Computed values

compound & symmetry & case & functional & result \\
\hline
Pt4SSe2Te5 & P3m1, #156 & neutral vacancy on the Se sublattice (V_{Se}) (site 2 of 2), 36-atom supercell, referenced to the pure elements & rVV10 & defect formation energy 1.68 eV \\
Ca3Y & P4/nmm, #129 & neutral vacancy on the Y sublattice (V_{Y}), calculated in a cell of 32 atoms & r²SCAN & average outward relaxation of the first-neighbor shell around the defect -0.119 angstrom; maximum atomic displacement in the host lattice 0.254 angstrom \\